{"compound": "(0 1 0)-oriented monoclinic Y3Sc7 surface", "space_group": "C2/m", "system": "7.0 Å thick film", "method": "hybrid DFT (HSE06)", "electronic density of states near the Fermi level (within about 0.2 eV) [states/eV per atom]": 1.427}
{"compound": "(1 0 0)-oriented tetragonal Mg2ZrRh surface", "space_group": "I4/mmm", "system": "10.7 Å thick film", "method": "r2SCAN+SOC", "electronic density of states near the Fermi level (within about 0.2 eV) [states/eV per atom]": 0.693}
{"compound": "(1 0 0)-oriented monoclinic TiNb4 surface", "space_group": "C2/m", "system": "13.4 Å thick film", "method": "hybrid DFT (HSE06)", "electronic density of states near the Fermi level (within about 0.2 eV) [states/eV per atom]": 0.944}
{"compound": "monoclinic Sc3Zr2Co2", "space_group": "C2/m", "method": "DFT-PBEsol", "electronic density of states near the Fermi level (within about 0.2 eV) [states/eV per atom]": 1.095}
{"compound": "tetragonal NiCu", "space_group": "I4_1/amd", "method": "r2SCAN+SOC", "electronic density of states near the Fermi level (within about 0.2 eV) [states/eV per atom]": 1.260}
{"compound": "(1 0 0)-oriented tetragonal CaRuRhAs2 surface", "space_group": "I-4m2", "system": "8.2 Å thick film", "method": "DFT (r2SCAN)", "electronic density of states near the Fermi level (within about 0.2 eV) [states/eV per atom]": 0.493}
{"compound": "CsCo2S2", "space_group": "I4/mmm", "system": "(101) surface, 3.6 Å film", "method": "DFT (r2SCAN)", "electronic density of states near the Fermi level (within about 0.2 eV) [states/eV per atom]": 0.307, "spin polarisation of the electronic states near the Fermi level [%]": -6.65, "largest single-site spin moment (m_max) [μB]": 1.446}
{"compound": "tetragonal Hf2NiZnN", "space_group": "P4/nmm", "method": "r2SCAN+SOC", "electronic density of states near the Fermi level (within about 0.2 eV) [states/eV per atom]": 0.400}
{"compound": "MgSc5Ni4", "space_group": "P4/mmm", "method": "SG4", "electronic density of states near the Fermi level (within about 0.2 eV) [states/eV per atom]": 0.751}
{"compound": "(0 1 0)-oriented monoclinic La2AgSi surface", "space_group": "P2_1/m", "system": "6.6 Å thick film", "method": "DFT-PBEsol", "electronic density of states near the Fermi level (within about 0.2 eV) [states/eV per atom]": 1.096}
{"compound": "(1 0 1)-oriented tetragonal V8W surface", "space_group": "I4/mmm", "system": "11.3 Å thick film", "method": "hybrid DFT (HSE06)", "electronic density of states near the Fermi level (within about 0.2 eV) [states/eV per atom]": 0.858}
{"compound": "(0 1 0)-oriented orthorhombic Pd4Au3 surface", "space_group": "Immm", "system": "3.9 Å thick film", "method": "hybrid DFT (HSE06)", "electronic density of states near the Fermi level (within about 0.2 eV) [states/eV per atom]": 0.536}